We ran LAK on r2SCAN geometries on an In atom (neighbours O at 2.06, 2.10, 2.15 and 2.16 Å; nearest metal Zn at 2.91 Å; 1.86 Å from the defect) at an O vacancy with one H 3.8 Å away (charge 0; as H on metal; the missing O was bonded to 1 In and 2 Zn; the metals nearest to the vacant site are Zn at 1.8 Å, In at 1.9 Å, Zn at 2.1 Å, Zn at 2.5 Å and Zn at 3.2 Å) in a-InGaZnO₄ (low density, 5.24 g/cc) (remark: not checked against measurements; a learned potential made the glass; the isotropic part lacks core polarization; this form is never the stable one in HSE06) and found that its isotropic ¹¹⁵In hyperfine coupling is 928 MHz, its principal ¹¹⁵In hyperfine value (smallest in size) is 873 MHz, its principal ¹¹⁵In hyperfine value (middle in size) is 880 MHz and its principal ¹¹⁵In hyperfine value (largest in size) is 1030 MHz.
When an In atom (neighbours O at 2.06, 2.25, 2.27, 2.43 and 2.48 Å; H at 2.16 Å; nearest metal Ga at 2.99 Å; 1.9 Å from the defect) with the most spin in its sphere at an O vacancy with one H 2.7 Å away (charge 0; as H on metal; the missing O was bonded to 2 In and 2 Ga; the metals nearest to the vacant site are In at 1.9 Å, Ga at 2.1 Å, In at 2.2 Å, Ga at 2.5 Å and Ga at 3.6 Å) in amorphous ternary oxide containing indium and gallium in a mole ratio of 2 to 1 is calculated with HSE06 on r2SCAN geometries (remark: not checked against measurements; a learned potential made the glass; this method's Ga and In couplings were 30 to 70% too small in two measured radicals; the isotropic part lacks core polarization; this form is never the stable one in HSE06), the isotropic ¹¹⁵In hyperfine coupling is 3270 MHz, the principal ¹¹⁵In hyperfine value (smallest in size) is 3199 MHz, the principal ¹¹⁵In hyperfine value (middle in size) is 3203 MHz and the principal ¹¹⁵In hyperfine value (largest in size) is 3410 MHz.
When an In atom (neighbours O at 2.03, 2.04, 2.04 and 2.08 Å; H at 2.20 Å; nearest metal Zn at 3.08 Å; 2.2 Å from the defect) at interstitial H (charge 0; as H on metal; nearest metals Zn at 1.8 Å, In at 2.2 Å, In at 2.8 Å, In at 3.0 Å and Zn at 3.1 Å) in amorphous In-Zn oxide (In:Zn = 5:1) is calculated with LAK on r2SCAN geometries (remark: a learned potential made the glass; the structure isn't a minimum in HSE06; the isotropic part lacks core polarization; this form is never the stable one in HSE06), the isotropic ¹¹⁵In hyperfine coupling is -210 MHz, the principal ¹¹⁵In hyperfine value (smallest in size) is -202 MHz, the principal ¹¹⁵In hyperfine value (middle in size) is -209 MHz and the principal ¹¹⁵In hyperfine value (largest in size) is -218 MHz.
We ran LAK on r2SCAN geometries on an In atom (neighbours O at 2.08, 2.18, 2.21, 2.28 and 2.31 Å; H at 2.02 Å; nearest metal Zn at 2.96 Å; 2.02 Å from the defect) at an O vacancy with one H 2.0 Å away (charge 0; as H on metal; the missing O was bonded to 2 In and 2 Zn; the metals nearest to the vacant site are In at 2.1 Å, In at 2.2 Å, Zn at 2.2 Å, Zn at 2.4 Å and Zn at 3.4 Å) in amorphous indium gallium zinc oxide with an atomic ratio of In:Ga:Zn = 2:1:1 (remark: not checked against measurements; a learned potential made the glass; it may ionize in a larger cell; the isotropic part lacks core polarization; this form is never the stable one in HSE06) and found that its isotropic ¹¹⁵In hyperfine coupling is 228 MHz, its principal ¹¹⁵In hyperfine value (smallest in size) is 218 MHz, its principal ¹¹⁵In hyperfine value (middle in size) is 218 MHz and its principal ¹¹⁵In hyperfine value (largest in size) is 248 MHz.